Computed values

r2SCAN gives tetragonal Ca$_{2}$Ni$_{4}$PtGe$_{3}$ (calcium nickel platinum germanide) (P-4m2) an elastic constant C$_{11}$ of 162 GPa, an elastic constant C$_{12}$ of 68.4 GPa, an elastic constant C$_{13}$ of 110 GPa, an elastic constant C$_{33}$ of 165 GPa, an elastic constant C$_{44}$ of 39.5 GPa and an elastic constant C$_{66}$ of 27.1 GPa. r²SCAN+SOC gives tetragonal Li$_{2}$BaAsP (I4mm) a spin-orbit-induced spin splitting in the valence band of 0.00 meV and a spin splitting of the conduction band of 0.00 meV. r2SCAN gives W2Ni3Si (Amm2) a tungsten 5d density of states at the Fermi energy per eV per tungsten atom of 0.70, a nickel 3d density of states at the Fermi energy per eV per nickel atom of 0.72 and a silicon 3p density of states at the Fermi energy per eV per silicon atom of 0.13. r2SCAN predicts that Ba2RhN2 (I4/mmm) has an elastic constant C$_{11}$ of 79.7 GPa, an elastic constant C$_{12}$ of 57.9 GPa, an elastic constant C$_{13}$ of 41.9 GPa, an elastic constant C$_{33}$ of 125 GPa, an elastic constant C$_{44}$ of 18.5 GPa and an elastic constant C$_{66}$ of 40.1 GPa. r2SCAN gives orthorhombic Ni$_{5}$Pt$_{2}$Si$_{3}$ (nickel platinum silicide) (Cmc2$_{1}$) a (ρλ)_max (worst transport axis) of 23.7 ×10⁻¹⁶ Ω m². r2SCAN gives monoclinic K$_{3}$NbO$_{3}$S (P2$_{1}$/m) a m$_{e}$* along b of 0.54 m₀, an effective mass of electrons at an angle of 2° to the crystallographic a axis of 0.62 m₀ and an effective mass of electrons at an angle of 2° to the normal of the ab plane of 0.71 m₀. r²SCAN+rVV10 predicts that Cs2Pb2UTe6 (C2/m) has a V/N of 43.2 Å3/atom. r2SCAN gives monoclinic Pd$_{5}$S$_{2}$ (palladium sulfide) (C2/c) a bulk modulus K of 133 GPa.